First-principles data

## ZnPdYGe2 (space group I-4m2, tetragonal), neutral Ge-on-Pd antisite defect, 25-atom cell
r²SCAN results
mean radial shift ⟨Δr⟩ of the defect's first neighbours (negative if inward): 0.024 Å
greatest distance moved by any host atom: 0.108 Å

## Al5Ga5CdO16 (space group Cm, monoclinic), neutral O vacancy (site 4 of 12), 27-atom cell
r²SCAN results
mean radial shift ⟨Δr⟩ of the defect's first neighbours (negative if inward): -0.079 Å
greatest distance moved by any host atom: 0.108 Å

## Sr3SbBr3 (space group Pm-3m), neutral Sr vacancy, 28-atom cell
r²SCAN results
mean radial shift ⟨Δr⟩ of the defect's first neighbours (negative if inward): 0.111 Å
greatest distance moved by any host atom: 0.150 Å

## NiFr2Cl6 (space group Fm-3m, cubic), neutral Cl-on-Ni antisite defect, 36-atom cell
r²SCAN results
mean radial shift ⟨Δr⟩ of the defect's first neighbours (negative if inward): 0.210 Å
greatest distance moved by any host atom: 0.210 Å

## Mo3W2Ta (space group P4/mmm, tetragonal), neutral W vacancy, 24-atom cell
r²SCAN results
mean radial shift ⟨Δr⟩ of the defect's first neighbours (negative if inward): -0.019 Å
greatest distance moved by any host atom: 0.032 Å

## Sc2Ir5B2Si (space group P4/mbm), neutral Sc vacancy, 40-atom cell
r²SCAN results
mean radial shift ⟨Δr⟩ of the defect's first neighbours (negative if inward): -0.018 Å
greatest distance moved by any host atom: 0.122 Å

## Co2Rh (space group Fd-3m, cubic), neutral Rh-on-Co antisite defect, 24-atom cell
PBEsol results
mean radial shift ⟨Δr⟩ of the defect's first neighbours (negative if inward): 0.053 Å
greatest distance moved by any host atom: 0.059 Å

## AlCu9NiRu (space group P3m1, trigonal), neutral Cu vacancy (next to 3 Al, 10 Cu and 1 Ru), 36-atom cell
r²SCAN results
mean radial shift ⟨Δr⟩ of the defect's first neighbours (negative if inward): -0.056 Å
greatest distance moved by any host atom: 0.276 Å